Computed values

the reaction CHCCHCO* → CHCCHC* + O* on Rh(111) was studied in harmonic transition-state theory on RPBE//rev-vdW-DF2, where its lg(k_fwd/s⁻¹) at 200 °C equals -5.5, its lg(k_fwd/s⁻¹) at 300 °C equals -2.3, its lg(k_fwd/s⁻¹) at 400 °C equals 0.0, its log10 of the reverse rate constant in s⁻¹ at 300 °C, per site at unit coverages equals -0.1 and its reactive sticking coefficient at 300 °C (log10) equals -0.1.

Within harmonic transition-state theory on RPBE//rev-vdW-DF2, decomposition of adsorbed CH2NCC to adsorbed CH2 and adsorbed CCN on Ni/Si-terminated NiSi(111) is found to have a lg(k_fwd/s⁻¹) at 200 °C of 5.6, a lg(k_fwd/s⁻¹) at 300 °C of 7.3, a lg(k_fwd/s⁻¹) at 400 °C of 8.4 and a log10 of the reverse rate constant in s⁻¹ at 300 °C, per site at unit coverages of -0.5.

Within harmonic transition-state theory on rev-vdW-DF2, the reaction CNC(CH3)NC* → CNC(CH2)NC* + H* on Ru(0001) (remark: this method missed its lab check on barriers) is found to have a lg(k_fwd/s⁻¹) at 200 °C of 4.1, a lg(k_fwd/s⁻¹) at 300 °C of 5.4, a lg(k_fwd/s⁻¹) at 400 °C of 6.3 and a log10 of the reverse rate constant in s⁻¹ at 300 °C, per site at unit coverages of 6.5.

Within harmonic transition-state theory on rev-vdW-DF2, the dissociation of adsorbed Co(PF3) into adsorbed Co and adsorbed PF3 on the mixed Al/Co-terminated CoAl(110) surface (remark: this method missed its lab check on barriers; the saddle has no imaginary mode on a rigid slab; an earlier saddle may be higher; the saddle is mainly another motion than the bond's breaking) is found to have a lg(k_fwd/s⁻¹) at 200 °C of 12.2, a lg(k_fwd/s⁻¹) at 300 °C of 12.2 and a lg(k_fwd/s⁻¹) at 400 °C of 12.2.

Al(CH3)3Cl* + MoOCl2* → Al(CH3)2Cl* + MoO(CH3)Cl2* on Mo(110) was studied in harmonic transition-state theory on rev-vdW-DF2 (remark: this method missed its lab check on barriers; a pose with a barely broken bond is lower; close to its periodic image, so may depend on the cell's size; a lower path, on which other bonds change too, may exist; only an estimate, as no saddle converged), where its log10 k_fwd (s⁻¹ per site, unit coverages) at 200 °C equals 9.0, its log10 k_fwd (s⁻¹ per site, unit coverages) at 300 °C equals 9.2 and its log10 k_fwd (s⁻¹ per site, unit coverages) at 400 °C equals 9.4.

Within harmonic transition-state theory on optB88-vdW//rev-vdW-DF2, the reaction PH* → H* + P* on Al/Ir-terminated IrAl(110) (remark: the same calculation in rev-vdW-DF2 missed its lab check on barriers; the saddle is mainly another motion than the bond's breaking) is found to have a lg(k_fwd/s⁻¹) at 200 °C of 8.2, a lg(k_fwd/s⁻¹) at 300 °C of 9.1, a lg(k_fwd/s⁻¹) at 400 °C of 9.8 and a log10 of the reverse rate constant in s⁻¹ at 300 °C, per site at unit coverages of 4.0.

Within harmonic transition-state theory on RPBE//rev-vdW-DF2, the reaction Cu(acac)* + H* → Cu* + Hacac* on Cu(111) (Hacac: acetylacetone (enol), acac: acetylacetonate) (remark: the saddle is only one stage's, and another may be higher; DFT didn't follow the whole path) is found to have a log10 k_fwd (s⁻¹ per site, unit coverages) at 200 °C of 0.8, a log10 k_fwd (s⁻¹ per site, unit coverages) at 300 °C of 3.1, a log10 k_fwd (s⁻¹ per site, unit coverages) at 400 °C of 4.6 and a log10 of the reverse rate constant in s⁻¹ at 300 °C, per site at unit coverages of 7.6.

loss of one H atom from adsorbed C2H5 to the surface, forming CH3CH* and H*, on Si-terminated TaSi2(10-12) was studied in harmonic transition-state theory on optB88-vdW//rev-vdW-DF2 (remark: the same calculation in rev-vdW-DF2 missed its lab check on barriers), where its lg(k_fwd/s⁻¹) at 200 °C equals 6.0, its lg(k_fwd/s⁻¹) at 300 °C equals 7.2, its lg(k_fwd/s⁻¹) at 400 °C equals 8.1 and its log10 of the reverse rate constant in s⁻¹ at 300 °C, per site at unit coverages equals 8.2.